Simulation summary

Task: estimate the rev-vdW-DF2 result for the surface reaction MoO2Br2_ads → MoOBr2_ads + O_ads on Mo(110) with 8.0 × 10¹⁴ cm⁻² of preadsorbed O (1.12 nm² cell) (remark: this method missed its lab check on clean surfaces' barriers; the barrier may be far too high, as the path may not begin at the reactant's lowest pose; the saddle has no imaginary mode on a rigid slab; the layer rearranges into a higher form than its reference, and a lower one may exist).
Answer: reverse activation barrier from the separately adsorbed products 0.43 eV, energy of the transition state relative to the gas-phase reactant -3.34 eV and energy of the transition state less that on the clean surface, both relative to the gas 1.74 eV